First-principles data

compound	system	functional	remark	result
the reaction PF2O* → PFO* + F* on Rh(111)	-	harmonic transition-state theory on RPBE//rev-vdW-DF2	-	log10 of the forward rate constant in s⁻¹ at 200 °C -0.7; log10 of the forward rate constant in s⁻¹ at 300 °C 1.7; log10 of the forward rate constant in s⁻¹ at 400 °C 3.3; log10 of the backward rate constant in site⁻¹ s⁻¹ at 300 °C and unit coverages 7.3
surface reaction MoCl5(ads) + SiI3(ads) → MoCl4(ads) + SiClI3(ads) on Si-terminated tetragonal MoSi2(112)	-	harmonic transition-state theory on RPBE//rev-vdW-DF2	close to its periodic image, so may depend on the cell's size; a much lower path may exist; only an estimate, as no saddle converged; further bonds break past the saddle	log10 of the forward rate constant in s⁻¹ at 200 °C, per site at unit coverages -7.5; log10 of the forward rate constant in s⁻¹ at 300 °C, per site at unit coverages -4.1; log10 of the forward rate constant in s⁻¹ at 400 °C, per site at unit coverages -1.8
reaction cymene* + O* → cyclo[C(CH(CH2)(CH3))CHCHC(CH3)CHCH]* + OH* on Ru(10-15)	cymene: p-cymene	harmonic transition-state theory on optB88-vdW//rev-vdW-DF2	the same calculation in rev-vdW-DF2 missed its lab check on barriers	log10 of the forward rate constant in s⁻¹ at 200 °C, per site at unit coverages -2.4; log10 of the forward rate constant in s⁻¹ at 300 °C, per site at unit coverages 0.3; log10 of the forward rate constant in s⁻¹ at 400 °C, per site at unit coverages 2.2; log10 of the backward rate constant in site⁻¹ s⁻¹ at 300 °C and unit coverages -0.2
elementary step *AlH2(Me-amd) → *AlH2 + *Me-amd on Ir(111)	Me-amd: N,N'-dimethylacetamidinate	harmonic transition-state theory on optB88-vdW//rev-vdW-DF2	the same calculation in rev-vdW-DF2 missed its lab check on barriers; a bond is so stretched that an adsorbate may be little more than its pieces	log10 of the forward rate constant in s⁻¹ at 200 °C 2.7; log10 of the forward rate constant in s⁻¹ at 300 °C 3.9; log10 of the forward rate constant in s⁻¹ at 400 °C 4.8; log10 of the backward rate constant in site⁻¹ s⁻¹ at 300 °C and unit coverages 10.0
the reaction CH3NH2* → CH3* + NH2* on Si-terminated TaSi2(10-12)	-	harmonic transition-state theory on optB88-vdW//rev-vdW-DF2	the same calculation in rev-vdW-DF2 missed its lab check on barriers	log10 of the forward rate constant in s⁻¹ at 200 °C -1.5; log10 of the forward rate constant in s⁻¹ at 300 °C 1.4; log10 of the forward rate constant in s⁻¹ at 400 °C 3.4; log10 of the backward rate constant in site⁻¹ s⁻¹ at 300 °C and unit coverages -9.4; log10 of the reactive sticking probability at 300 °C -7.1
CH3C(CH)OH* → CH2C(CH)OH* + H* on Ni(111)	-	harmonic transition-state theory on rev-vdW-DF2	this method missed its lab check on barriers	log10 of the forward rate constant in s⁻¹ at 200 °C 6.9; log10 of the forward rate constant in s⁻¹ at 300 °C 7.8; log10 of the forward rate constant in s⁻¹ at 400 °C 8.5; log10 of the backward rate constant in site⁻¹ s⁻¹ at 300 °C and unit coverages 6.3
CoAl(110), Al/Co-terminated: CN* → C* + N*	-	harmonic transition-state theory on RPBE//rev-vdW-DF2	-	log10 of the forward rate constant in s⁻¹ at 200 °C -10.9; log10 of the forward rate constant in s⁻¹ at 300 °C -6.9; log10 of the forward rate constant in s⁻¹ at 400 °C -4.0; log10 of the backward rate constant in site⁻¹ s⁻¹ at 300 °C and unit coverages -3.0
reaction TiCpCl2* + AlH(CH3)2Cl* → Ti(CH3)CpCl2* + AlH(CH3)Cl* on Al-terminated γ-TiAl(110)	-	harmonic transition-state theory on r²SCAN+rVV10//rev-vdW-DF2	the same calculation in rev-vdW-DF2 missed its lab check on barriers; the energy of spin polarization is rev-vdW-DF2's; a bond is so stretched that an adsorbate may be little more than its pieces; the barrier may be far too high, as the path may not begin at the reactant's lowest pose; only an estimate, as no saddle converged; the slab's lower magnetic state isn't used; further bonds break past the saddle	log10 of the forward rate constant in s⁻¹ at 200 °C, per site at unit coverages -3.0; log10 of the forward rate constant in s⁻¹ at 300 °C, per site at unit coverages -0.4; log10 of the forward rate constant in s⁻¹ at 400 °C, per site at unit coverages 1.5
surface step Al(CH3)* + H* → Al* + CH4* on the Al/Sc-terminated Al3Sc(111) surface	-	harmonic transition-state theory on RPBE//rev-vdW-DF2	-	log10 of the forward rate constant in s⁻¹ at 200 °C, per site at unit coverages -8.7; log10 of the forward rate constant in s⁻¹ at 300 °C, per site at unit coverages -4.9; log10 of the forward rate constant in s⁻¹ at 400 °C, per site at unit coverages -2.2; log10 of the backward rate constant in site⁻¹ s⁻¹ at 300 °C and unit coverages -3.3
acac ligand loss from Al(acac)* to give Al* + acac* on Co(0001)	acac: acetylacetonate	harmonic transition-state theory on rev-vdW-DF2	this method missed its lab check on barriers; the barrier may be far too high, as the path may not begin at the reactant's lowest pose	log10 of the forward rate constant in s⁻¹ at 200 °C -5.0; log10 of the forward rate constant in s⁻¹ at 300 °C -2.2; log10 of the forward rate constant in s⁻¹ at 400 °C -0.3; log10 of the backward rate constant in site⁻¹ s⁻¹ at 300 °C and unit coverages 10.1
detachment of CH2CHCH2 from surface-bound Mo(CH2CHCH2), with both CH2CHCH2 and Mo staying adsorbed, on Mo(111)	-	harmonic transition-state theory on optB88-vdW//rev-vdW-DF2	the same calculation in rev-vdW-DF2 missed its lab check on barriers	log10 of the forward rate constant in s⁻¹ at 200 °C 7.3; log10 of the forward rate constant in s⁻¹ at 300 °C 8.3; log10 of the forward rate constant in s⁻¹ at 400 °C 9.0; log10 of the backward rate constant in site⁻¹ s⁻¹ at 300 °C and unit coverages 9.9
dissociation of adsorbed SiCl3 into SiCl2* and Cl* on Si-terminated CoSi2(111)	-	harmonic transition-state theory on RPBE//rev-vdW-DF2	-	log10 of the forward rate constant in s⁻¹ at 200 °C 8.8; log10 of the forward rate constant in s⁻¹ at 300 °C 9.5; log10 of the forward rate constant in s⁻¹ at 400 °C 10.0; log10 of the backward rate constant in site⁻¹ s⁻¹ at 300 °C and unit coverages 10.0
the reaction Ti(CH2)Cl3* → TiCl3* + CH2* on Si-terminated C54-TiSi2(111)	-	harmonic transition-state theory on RPBE//rev-vdW-DF2	-	log10 of the forward rate constant in s⁻¹ at 200 °C 10.7; log10 of the forward rate constant in s⁻¹ at 300 °C 11.0; log10 of the forward rate constant in s⁻¹ at 400 °C 11.2; log10 of the backward rate constant in site⁻¹ s⁻¹ at 300 °C and unit coverages 9.6
the reaction Al(CH3CH(CH2)CH3)3Cl* + Rh(CO)2* → Al(CH3CH(CH2)CH3)2Cl* + Rh(CH3CH(CH2)CH3)(CO)2* on Al/Rh-terminated RhAl(110)	-	harmonic transition-state theory on RPBE//rev-vdW-DF2	-	log10 of the forward rate constant in s⁻¹ at 200 °C, per site at unit coverages 5.8; log10 of the forward rate constant in s⁻¹ at 300 °C, per site at unit coverages 7.0; log10 of the forward rate constant in s⁻¹ at 400 °C, per site at unit coverages 7.8
WO(C2H5)Cl3* → WO(C2H4)Cl3* + H* on W(110)	-	harmonic transition-state theory on optB88-vdW//rev-vdW-DF2	the same calculation in rev-vdW-DF2 missed its lab check on barriers	log10 of the forward rate constant in s⁻¹ at 200 °C 4.8; log10 of the forward rate constant in s⁻¹ at 300 °C 5.9; log10 of the forward rate constant in s⁻¹ at 400 °C 6.7
SiFI* dissociation to SiI* + F* on the NiSi(111) surface exposing both Ni and Si	-	harmonic transition-state theory on optB88-vdW//rev-vdW-DF2	the same calculation in rev-vdW-DF2 missed its lab check on barriers; the surface itself rearranges; an adsorbate has partly split	log10 of the forward rate constant in s⁻¹ at 200 °C 3.9; log10 of the forward rate constant in s⁻¹ at 300 °C 5.4; log10 of the forward rate constant in s⁻¹ at 400 °C 6.5